DFT results

Q: What does DFT (PBEsol) give for UPt2Al3 (space group P6/mmm) (remark: not the ground state)?
A: The S-wave velocity of the polycrystalline material is 2.585 km/s and the Debye temperature from elastic constants is 333.1 K.

Task: estimate the MACE-MPA-0 (machine-learned potential) result for Sr2CoZnO2Te2 (space group P3m1).
Answer: Voigt–Reuss–Hill shear modulus 22.15 GPa, Hill Young's modulus E_H 57.48 GPa, C11 80.58 GPa, C12 39.73 GPa, C13 26.69 GPa and C33 79.51 GPa

Q: What does r2SCAN meta-GGA give for Sn5GeC4 (space group Cm)?
A: The average volume per atom is 17.9 Å3/atom.

Task: estimate the HSE06 hybrid DFT result for an ultrathin sheet of GaB3N2P2.
Answer: calculated E_g 2.58 eV

Task: estimate the BEEF-vdW result for La4Ag3Au (space group P4/mmm) (at 4 GPa).
Answer: density of states N(E) averaged over approximately E_F ± 0.2 eV 1.150 states/eV per atom

Task: estimate the DFT (PBEsol) result for Cu2Li2MoO4 (space group C2/m).
Answer: calculated E_g 0.00 eV

Task: estimate the DFT (PBEsol) result for UPt4Cd (space group F-43m) (remark: not the ground state).
Answer: density of states N(E) averaged over approximately E_F ± 0.2 eV 1.587 states/eV per atom, degree of spin polarisation around E_F 60.04 %, maximum site-projected spin moment 1.626 Bohr magnetons, Voigt–Reuss–Hill shear modulus 90.48 GPa, Hill Young's modulus E_H 235.7 GPa and C11 287.3 GPa

Task: estimate the r2SCAN meta-GGA result for Zr5Mo2 (space group I4/mmm) (on the lattice of Nb5Mo2).
Answer: ⟨d_NN⟩ 2.791 Å and average distance from the Zr site to the atoms in its nearest-neighbour shell 2.942 Å

Task: estimate the PBEsol+DMFT result for Sr2Co3Ag4 (space group Fmmm) (remark: not the ground state).
Answer: largest screened d-shell local moment in the paramagnetic phase 1.289 Bohr magnetons, instantaneous d-shell moment (maximum over sites) 1.698 Bohr magnetons and quasiparticle mass enhancement 4.286

Q: What does r2SCAN meta-GGA give for Cd4SSeTe2 (space group Cmmm)?
A: The formation energy is -0.47 eV per atom.

Q: What does PET-OMat-S (machine-learned potential) give for Fe6IrSi (space group R-3m)?
A: The bulk elastic modulus is 154 GPa.

In experiments on unstrained Fe3Se4 (monoclinic, pseudo NiAs type, C2/m), the ordered moment is 2.27 μB (powder, for Fe, 4.2 K, Fe(2) site, 4(i), neutron diffraction).
Q: What does DFT (PBEsol) give for Fe3Se4 (space group C2/m) (-2% uniaxial strain along [100])?
A: The density of states N(E) averaged over approximately E_F ± 0.2 eV is 0.898 states/eV per atom, the degree of spin polarisation around E_F is -4.80 %, the maximum site-projected spin moment is 0.821 Bohr magnetons, the elastic strain energy is 1.454 meV per atom and the σ (uniaxial, tension positive) is -1.534 GPa.